* hexagonal diamond Si in P63/mmc, (10-10) surface, 16.7 Å film, hydrogen-capped: DFT-LDA valence band maximum below the vacuum level 4.4 eV
* orthorhombic FeKCl3 (001) in #62, 14.2 Å film: GGA-PBEsol valence band maximum below the vacuum level 4.1 eV
* monoclinic ordered Zr0.5Ti0.5O2 (001) in #12, 7.2 Å film: DFT-LDA valence band maximum below the vacuum level 6.2 eV
* Al2O3 in R3m, (11-20) surface, 4.5 Å film: HSE06@PBE valence band maximum below the vacuum level 7.7 eV
* tetragonal SiS2 in I-42d, (110) surface, 13.3 Å film: GGA-PBEsol valence band maximum below the vacuum level 6.4 eV
* trigonal ordered In0.5Ga0.5Sb (11-20) in #156, 6.8 Å film: PBEsol+D3 valence band maximum below the vacuum level 5.0 eV
* In2O3 in Pbcn, (010) surface, 11.1 Å film: GGA-PBEsol valence band maximum below the vacuum level 6.5 eV [observed: In2O3 (Ia-3): ionisation energy 8.15 eV]
* rhombohedral Li2Na2TeSe (11-20) in #160, 9.4 Å film: GGA-PBEsol valence band maximum below the vacuum level 4.5 eV